We ran r2SCAN on LaMgPd2Al [P4/nmm] and found that its volume is 20.8 Å^3/atom.
When HfTiCoCu [F-43m] is calculated with r2SCAN, the calculated band gap is 0.00 eV.
We ran r2SCAN on ScPd6Ag [P4/mmm] and found that its formation energy from the elements is -0.45 eV/atom.
When La2Au2SnGe [P3m1] is calculated with r2SCAN, the ρλ figure of merit along the worst transport axis is 278 ×10⁻¹⁶ Ω m².
When CuRuI6 [C2/m] is calculated with r²SCAN+U+rVV10, the calculated band gap in the presence of spin-orbit coupling is 0.00 eV.
When C15H13F [Cc] is calculated with r²SCAN+rVV10, the mean Bader charge on carbon atoms is 0.00 e, the mean Bader charge on hydrogen atoms is 0.05 e and the mean Bader charge on fluorine atoms is -0.69 e.
When LiAgHfCl6 [P-31c] is calculated with HSE06, the calculated min. direct gap is 4.31 eV, the calculated band gap in the presence of spin-orbit coupling is 4.23 eV and the calculated lowest direct energy gap with spin–orbit effects is 4.27 eV.
When La4MgFe [Immm] is calculated with r2SCAN, the volume is 31.4 Å^3/atom.